r2SCAN + T-matrix and Boltzmann transport gives germanium on the aluminum site (Ge_{Al}) in alpha-aluminum oxide (q = +1, w/o free-carrier scattering, directional avg.) (remark: this method missed its lab check on dopants that give free carriers; the defect's scattering is probably a little low) a critical defect density n_c for a 10% loss of lattice thermal conductivity (LTC) at 300 K of 7e+19 cm⁻³. PBEsol (partly with r2SCAN force constants) + T-matrix and Boltzmann transport gives a vacancy on B's site in zinc-blende BP in F-43m (charge -3, no free-carrier scattering) (remark: the same calculation in r2SCAN missed its lab check on dopants that give free carriers; from a small supercell, whose images affect the defect strongly; a lower structure may have been missed; this charge state may not be the stable one) a critical defect density n_c for a 10% loss of lattice thermal conductivity (LTC) at 300 K of 1.8e+18 cm⁻³ and a critical defect density n_c for a 50% loss of lattice thermal conductivity (LTC) at 300 K of 3.3e+19 cm⁻³. r2SCAN + T-matrix and Boltzmann transport predicts that palladium on the gallium site (Pd_{Ga}) in GaAs (gallium arsenide) (charge state -1, free-carrier scattering neglected) (remark: this method missed its lab check on dopants that give free carriers; the defect's scattering is probably a little low; rough, as its electronic state depends on the k-points; rough, as an atom is too loosely held to be harmonic; sensitive to a small gap between the defect's levels) has a critical defect density n_c for a 10% loss of lattice thermal conductivity (LTC) at 300 K of 4.3e+18 cm⁻³ and a critical defect density n_c for a 50% loss of lattice thermal conductivity (LTC) at 300 K of 7.3e+19 cm⁻³. HSE06 (partly with r2SCAN force constants) + T-matrix and Boltzmann transport gives an interstitial molybdenum atom (Mo_{i}) in 4H-silicon carbide (4H structure, charge-neutral defects, mean over crystallographic directions) (remark: the same calculation in r2SCAN missed its lab check; from a small supercell, whose images affect the defect strongly) a critical defect density n_c for a 10% loss of lattice thermal conductivity (LTC) at 300 K of 2.2e+18 cm⁻³ and a critical defect density n_c for a 50% loss of lattice thermal conductivity (LTC) at 300 K of 3.3e+19 cm⁻³. r2SCAN + T-matrix and Boltzmann transport gives an interstitial aluminum atom (Al_{i}) in MgO (magnesium oxide) (charge state +3, free-carrier scattering neglected) (remark: this method missed its lab check on dopants that give free carriers; the defect's scattering is probably a little low) a critical defect density n_c for a 10% loss of lattice thermal conductivity (LTC) at 300 K of 1.2e+19 cm⁻³ and a critical defect density n_c for a 50% loss of lattice thermal conductivity (LTC) at 300 K of 1.6e+20 cm⁻³. PBEsol (partly with r2SCAN force constants) + T-matrix and Boltzmann transport gives boron on the antimony site (B_{Sb}) in AlSb (aluminum antimonide) (charge state -2, free-carrier scattering neglected) (remark: the same calculation in r2SCAN missed its lab check on dopants that give free carriers; the defect's scattering is probably a little low) a critical defect density n_c for a 10% loss of lattice thermal conductivity (LTC) at 300 K of 7.6e+18 cm⁻³ and a critical defect density n_c for a 50% loss of lattice thermal conductivity (LTC) at 300 K of 1.2e+20 cm⁻³. HSE06 (partly with r2SCAN force constants) + T-matrix and Boltzmann transport predicts that silicon on the gallium site (Si_{Ga}) in GaP (gallium phosphide) (charge state +1, free-carrier scattering neglected) (remark: the same calculation in r2SCAN missed its lab check on dopants that give free carriers; the defect's scattering is probably a little low) has a critical defect density n_c for a 10% loss of lattice thermal conductivity (LTC) at 300 K of 2e+19 cm⁻³ and a critical defect density n_c for a 50% loss of lattice thermal conductivity (LTC) at 300 K of 2.6e+20 cm⁻³. r2SCAN + T-matrix and Boltzmann transport predicts that silicon on the gallium site (Si_{Ga}) in GaN (gallium nitride) (q = +1, w/o free-carrier scattering, directional avg.) (remark: this method missed its lab check on dopants that give free carriers; the defect's scattering is probably a little low) has a critical defect density n_c for a 10% loss of lattice thermal conductivity (LTC) at 300 K of 1.4e+19 cm⁻³ and a critical defect density n_c for a 50% loss of lattice thermal conductivity (LTC) at 300 K of 3.1e+20 cm⁻³. r2SCAN + T-matrix and Boltzmann transport gives Er on Ga's site in beta-Ga2O3 in C2/m (octahedral Ga site, neutral, averaged over directions) (remark: this method missed its lab check) a critical defect density n_c for a 10% loss of lattice thermal conductivity (LTC) at 300 K of 2.2e+19 cm⁻³ and a critical defect density n_c for a 50% loss of lattice thermal conductivity (LTC) at 300 K of 5.3e+20 cm⁻³. PBEsol (partly with r2SCAN force constants) + T-matrix and Boltzmann transport predicts that the phosphorus monovacancy (V_P) in B3 aluminum phosphide (charge state +1, free-carrier scattering neglected) (remark: the same calculation in r2SCAN missed its lab check on dopants that give free carriers; the defect's scattering is probably a little low; a lower structure may have been missed; this charge state may not be the stable one; rough, as an atom is too loosely held to be harmonic) has a critical defect density n_c for a 10% loss of lattice thermal conductivity (LTC) at 300 K of 1.9e+18 cm⁻³ and a critical defect density n_c for a 50% loss of lattice thermal conductivity (LTC) at 300 K of 3.9e+19 cm⁻³. PBEsol (partly with r2SCAN force constants) + T-matrix and Boltzmann transport predicts that carbon on the antimony site (C_{Sb}) in GaSb (gallium antimonide) (charge state -1, free-carrier scattering neglected) (remark: the same calculation in r2SCAN missed its lab check on dopants that give free carriers; the defect's scattering is probably a little low; the host's gap nearly or wholly closes in this functional) has a critical defect density n_c for a 10% loss of lattice thermal conductivity (LTC) at 300 K of 1.3e+19 cm⁻³ and a critical defect density n_c for a 50% loss of lattice thermal conductivity (LTC) at 300 K of 1.8e+20 cm⁻³. r2SCAN + T-matrix and Boltzmann transport gives W on Ge's site in diamond-cubic Ge in Fd-3m (neutral, 2 unpaired electrons) (remark: this method missed its lab check; leaves out scattering by the defect's spin or reorientation) a critical defect density n_c for a 10% loss of lattice thermal conductivity (LTC) at 300 K of 9.4e+18 cm⁻³ and a critical defect density n_c for a 50% loss of lattice thermal conductivity (LTC) at 300 K of 1.8e+20 cm⁻³.